tetragonal Cs4BaU3O12 (space group I-4m2, No. 119) was studied in r²SCAN, where its ΔHf equals -2.97 eV/atom.

Within r²SCAN, orthorhombic LiCr2O4 (space group Imma, No. 74) is found to have a highest magnetic moment on any atom of 2.11 Bohr magnetons, a Js of 0.95 T, a magnitude of the spin polarization at the Fermi level of 100 % and a magnetic energy difference ΔE = E_other − EFM (lowest-energy other order) of 5 meV per magnetic atom.

Within HSE06, tetragonal KInS2 (space group P41212, No. 92) is found to have a calculated smallest direct band-gap energy Eg,dir of 3.06 eV.

cubic Ba2SnTe4 (space group Fd-3m, No. 227) was studied in r²SCAN, where its ΔHf equals -1.11 eV/atom.

PtRhTe2I2 (space group C2/m) was studied in r2SCAN+rVV10, where its ρ equals 7.74 g/cc, its signed distance to the hull of all other phases (positive above) equals 48 meV per atom and its energy of cohesion equals 3.66 eV/atom.

Within r²SCAN, rhombohedral KPdO3 (space group R-3, No. 148) is found to have an average volume per atom of 14.6 A^3/atom.

Within r²SCAN, monoclinic MnRhIr2Si2 (space group P21/m, No. 11) is found to have a magnetic moment per atom of 0.00 μB per atom.

Within a learned potential, on a structure that the potential relaxed and DFT didn't, Sm4Mg14Ru3Cd3 (space group Pm) is found to have an equilibrium volume V0 from ML force field relaxation only (no DFT relaxation) of 22.31 A^3/atom, a MLFF formation energy E_form of the MLFF-optimised structure without DFT re-optimisation of -0.117 eV/atom and a machine-learned force field energy above the hull of competing phases (MLFF-optimised geometry, not optimised by DFT) of 27 meV per atom.

Within r²SCAN, cubic Ni20Al3B6 (space group Fm-3m, No. 225) is found to have a ΔHf of -0.40 eV/atom.

Within HSE06, monoclinic RbSr2InBr6 (space group P21/m, No. 11) is found to have a calculated smallest direct band-gap energy Eg,dir of 4.49 eV.

LiMg6GaO8 (space group P4/mmm) was studied in HSE06, where its average volume per atom equals 9.2 A^3/atom.

Within r²SCAN, orthorhombic Fe3Pd2Pt (space group Pmmm, No. 47) is found to have a ΔHf of -0.15 eV/atom.